1. insertion reaction RuCl4 + SiH2 → Ru(SiH2Cl)Cl3 in the gas phase: ωB97M-V on a saddle from the learned potential OrbMol-v2 (remark: not checked against measurements; DFT didn't confirm this saddle; a ground state's spin is unsure) transition-state energy without ZPE or thermal corrections vs. the free reactants (singlet route, step 1 of 2) -27.7 kJ/mol, transition-state energy without ZPE or thermal corrections vs. the free reactants (singlet route, step 2 of 2) -309.6 kJ/mol
2. gas-phase oxidative addition MoCp2 + N2H4 → Mo(NH2)2Cp2: PW6B95-D3(BJ) on a saddle from the learned potential OrbMol-v2 (remark: not checked against measurements; DFT didn't confirm this saddle) relative electronic energy ΔE of the singlet TS (separated reactants as zero) 151.9 kJ/mol, relative electronic energy of the TS, triplet path, referenced to infinitely separated reactants 179.4 kJ/mol
3. the gas-phase oxidative addition RuCl2(CO)2 + HI → RuHCl2I(CO)2: PW6B95-D3(BJ) on a saddle from the learned potential OrbMol-v2 (remark: not checked against measurements; DFT didn't confirm this saddle) transition-state energy without ZPE or thermal corrections vs. the free reactants (singlet route, step 2 of 2) 32.8 kJ/mol
4. gas-phase protolysis NbH3Cp2 + N2H4 → NbH2(NH2NH)Cp2 + H2: ωB97M-V on a saddle from the learned potential OrbMol-v2 (remark: not checked against measurements; DFT didn't confirm this saddle) relative electronic energy ΔE of the singlet TS (separated reactants as zero) 199.3 kJ/mol
5. bimolecular gas-phase exchange RhH2Cl + BH3 → RhH3 + BH2Cl: r2SCAN-D4 on a saddle from the learned potential OrbMol-v2 (remark: not checked against measurements; DFT didn't confirm this saddle) relative electronic energy ΔE of the singlet TS (separated reactants as zero) -136.7 kJ/mol
6. the gas-phase protolysis IrF6 + H2O2 → Ir(OOH)F5 + HF: PBE0-D3(BJ) on a saddle from the learned potential OrbMol-v2 (remark: not checked against measurements; DFT didn't confirm this saddle; strong spin-orbit coupling is left out) electronic energy of the doublet transition state relative to the separated reactants 98.1 kJ/mol
7. the gas-phase ligand exchange Ga(C2H5)3 + Ga(CH3)3 → Ga(C2H5)2(CH3) + Ga(C2H5)(CH3)2: PBE0-D3(BJ) on a saddle from the learned potential OrbMol-v2 (remark: not checked against measurements; DFT didn't confirm this saddle) relative electronic energy ΔE of the singlet TS (separated reactants as zero) -47.3 kJ/mol
8. gas-phase reaction WF6 + Si(OH)3(Si(OH)3) → W(Si(OH)3)F5 + SiF(OH)3, second reactant: a molecular model of an oxygen vacancy, which is an Si-Si bond; surface modeled: silica: PBE0-D3(BJ) on a saddle from the learned potential OrbMol-v2 (remark: not checked against measurements; DFT didn't confirm this saddle) relative electronic energy ΔE of the singlet TS (separated reactants as zero) 119.5 kJ/mol
9. gas-phase protolysis NbH3Cp2 + HI → NbH3CpI + CpH: r2SCAN-D4 on a saddle from the learned potential OrbMol-v2 (remark: not checked against measurements; DFT didn't confirm this saddle) transition-state energy without ZPE or thermal corrections vs. the free reactants (singlet route, step 1 of 2) 80.1 kJ/mol